| crystal | space group | system | theory | remark | result |
|---|---|---|---|---|---|
| Ga3AlP4 | I212121 | neutral Ga-on-Al antisite, 32-atom cell | PBEsol+D3(BJ) | - | calculated widest gap near the Fermi level 1.483 eV; calculated gap between filled and empty levels 1.483 eV |
| Rb2ZnP2Se6 | P-1 | chlorine-on-selenium substitution (site 5 of 6), substituted fraction x = 1/24 | HSE06 hybrid DFT | - | calculated widest gap near the Fermi level 1.463 eV; calculated gap between filled and empty levels 1.136 eV; net spin moment of the cell 1 μB; largest spin moment on one atom 0.241 μB |
| pyroxene CaZnGe2O6 | - | indium-on-germanium substitution, substituted fraction x = 1/8 | BLYP | - | calculated widest gap near the Fermi level 2.435 eV; calculated gap between filled and empty levels 0.000 eV |
| Cu2Ti3O8 | C2/m | neutral titanium vacancy (site 1 of 2), 26-atom simulation cell | M08-SO | not the ground state; doubtful | calculated widest gap near the Fermi level 4.099 eV |